Calculations on orthorhombic BeHgS$_{2}$ (Pmn2$_{1}$, no. 31) with r2SCAN meta-GGA yield an effective mass of electrons of 0.27 m₀.
With r2SCAN+U, we obtain for tetragonal URb$_{2}$OCl$_{5}$ (I4mm, no. 107) an effective mass of electrons of 12.00 m₀.
Calculations on monoclinic C$_{8}$H$_{14}$B$_{2}$F$_{8}$N$_{2}$ (P2$_{1}$/c, no. 14) with r2SCAN+rVV10 yield an effective mass of electrons of 19.00 m₀.
Calculations on orthorhombic VFeO$_{4}$ (Pnc2, no. 30) with r2SCAN+U yield an effective mass of electrons of 2.50 m₀.
With r2SCAN meta-GGA, we obtain for Ca3OsO6 (P21/c) an effective mass of electrons of 6.40 m₀.
Calculations on hexagonal perovskite Ir$_{2}$MgBa$_{3}$O$_{9}$ with HSE06 hybrid DFT yield an effective mass of electrons of 9.30 m₀.
Calculations on monoclinic TiCu$_{3}$CsSe$_{4}$ (P2$_{1}$/m, no. 11) with r2SCAN+rVV10 yield an effective mass of electrons of 3.10 m₀.
Calculations on orthorhombic Pb$_{2}$O$_{3}$ (Cmcm, no. 63) with r2SCAN+rVV10 yield an effective mass of electrons of 0.53 m₀.
Calculations on monoclinic ordered Cs$_{0.4}$Rb$_{0.6}$F (C2/m, no. 12) with r2SCAN meta-GGA yield an effective mass of electrons of 0.51 m₀.
Calculations on hexagonal Zn$_{2}$Cu$_{3}$Ca$_{4}$P$_{5}$ (P6$_{3}$/mmc, no. 194) with r2SCAN meta-GGA yield an effective mass of electrons of 0.87 m₀.
With r2SCAN meta-GGA, we obtain for monoclinic RhOF (P2$_{1}$, no. 4) an effective mass of electrons of 2.40 m₀.
Calculations on orthorhombic Ta$_{2}$CrO$_{5}$N (Pmn2$_{1}$, no. 31) with r2SCAN+U yield an effective mass of electrons of 1.20 m₀.